According to r2SCAN+U, the nickel iron vanadium oxide NiFeV4O12 (C2, monoclinic) has a gap slope with pressure of -31.6 meV/GPa, a calculated gap slope with log volume of 2.09 eV, a calculated least direct gap slope with log volume of 1.78 eV, a log moment slope with log volume of -0.04 and a hydrostatic bulk modulus of 66.0 GPa.
According to r²SCAN, SrMgSn3 intermetallic (I-4m2, tetragonal) has a states at the Fermi level of 0.44 per eV per atom.
At the r²SCAN level, HfAu9 intermetallic (C2/m, monoclinic) shows an elastic constant (C46) of 3.8 GPa.
According to r2SCAN+U, the magnesium vanadium fluoride MgVF6 (C2/m, monoclinic) has an electron mass (along b) of 11 m_e, an electron mass (at 14° from the normal to the ab plane) of 13 m_e and an electron mass (at 14° from a) of 28 m_e.
According to r²SCAN, Fe2VSe4 (Cm) has a nearest neighbours (Fe–Se) of 2.41 Å and a nearest neighbours (V–Se) of 2.47 Å.
According to r2SCAN+rVV10, the potassium strontium actinium telluride KSr2AcTe4 (P2/m, monoclinic) has a field gradient Vzz (K) of -0.20 ×10²¹ V/m², a field gradient's asymmetry (K) of 0.93, a quadrupole coupling size (K) of 0.296 MHz, a highest NQR line (K) of 0.168 MHz, a field gradient Vzz (Ac) of -9.89 ×10²¹ V/m² and a field gradient's asymmetry (Ac) of 0.09.
At the r²SCAN level, the lanthanum nickel indium sulfide La3NiInS7 (P6_3, hexagonal) shows a mean field temperature of 53 K, a Curie Weiss temperature of -53 K, a magnon bandwidth of 14 meV and a fastest magnon speed of 6.7 km/s.
According to r²SCAN, the barium copper germanide BaCuGe2 (Cmcm, orthorhombic) has a shear modulus of 35.2 GPa, a Young's modulus of 88.3 GPa, a Poisson ratio of 0.25, a density of 6.33 g/cm³, a hydrostatic bulk modulus of 59.3 GPa and a universal anisotropy index of 0.52.
According to r²SCAN, the lithium calcium plutonium oxide Li2Ca3PuO6 (C2/m, monoclinic) has a distance to the next valence band of its spin of 0.12 eV.
At the r2SCAN with spin–orbit coupling level, MgCoRhGa intermetallic (F-43m, cubic) shows an orbital moments (spins along [1 −1 1], Co) of 0.047 μB and an orbital moments (spins along [110], Co) of 0.048 μB.
According to r²SCAN, Mg5Pd4Al intermetallic (P4/mmm, tetragonal) has a states at the Fermi level per eV per atom of its element (Pd 4d) of 0.16 and a states at the Fermi level per eV per atom of its element (Al 3p) of 0.39.
At the r2SCAN+rVV10 level, Br8H2NpTl (P-1, triclinic) shows a mean Bader charge (Tl) of 0.72 e, a mean Bader charge (Np) of 2.13 e, a mean Bader charge (H) of 0.20 e and a mean Bader charge (Br) of -0.41 e.
At the r²SCAN level, SrAg2Zn4 intermetallic (I4/mmm, tetragonal) shows a mean Bader basin volume (Sr) of 18.0 Å³, a mean Bader basin volume (Ag) of 20.1 Å³ and a mean Bader basin volume (Zn) of 17.4 Å³.
According to r2SCAN with spin–orbit coupling, B12H12IRb3 (R-3m, rhombohedral) has a valence spin splitting of 0.00 meV, a valence spin splitting coefficient α of 0.00 eV Å, a conduction spin splitting of 0.00 meV and a conduction spin splitting coefficient α of 0.00 eV Å.
At the r2SCAN+U+rVV10 level, NaTlMnBr4 (P21/m) shows a mean Bader charge (Na) of 0.89 e, a mean Bader charge (Tl) of 0.72 e, a mean Bader charge (Mn) of 1.28 e and a mean Bader charge (Br) of -0.72 e.
At the r2SCAN+rVV10 level, AlC3NH8Cl2 (P-1, triclinic) shows a distance to the next valence band of 0.10 eV.
According to r²SCAN, the tantalum oxide TaO (Pm-3m, cubic) has a quadrupole coupling size (O) of 1.23 MHz and a highest NQR line (O) of 0.368 MHz.
At the r2SCAN+rVV10 level, HgThCl6 (R-3) shows a mean electron mass of 1.50 m_e.
According to r²SCAN, the calcium bismuth titanium oxide CaBiTiO5 (P2_1/c, monoclinic) has a mean Bader charge (Ca) of 1.63 e, a mean Bader charge (Bi) of 2.20 e, a mean Bader charge (Ti) of 2.25 e and a mean Bader charge (O) of -1.22 e.
At the r²SCAN level, the manganese cobalt indium nitride Mn2CoInN (P4/mmm, tetragonal) shows a unscreened plasma energy of free electrons of 2.02 eV, a lowest plasmon of 14.67 eV, a sunlight absorbed by an opaque piece of 49 %, a daylight through a 10 nm film of 29 % and a mean interband ε2 from 800 to 2500 nm of 31.
At the r2SCAN+rVV10 level, C8H5BF3IO4 (P-1, triclinic) shows an electron mass (at 5° from the normal to the bc plane) of 9.2 m_e and an electron mass (at 3° from the normal to the ab plane) of 26 m_e.
According to r²SCAN, SrHg2 intermetallic (Imma, orthorhombic) has a wavelength (dip in reflectance) of 420 nm and a reflectance (dip in reflectance) of 37 %.
At the r²SCAN level, TaMo2Fe9 (R-3m) shows a magnetisation of 1.58 T and a spin polarisation at Fermi level of 15 %.
According to r2SCAN+rVV10, ordered W0.25Mo0.75Te0.5Se0.5S (P3m1, trigonal) has an interband onset of 0.97 eV, a sunlight absorbed by an opaque piece of 60 %, a daylight through a 10 nm film of 32 %, a width of hyperbolic range of 0.00 eV and a mean interband ε2 from 800 to 2500 nm of 1.8.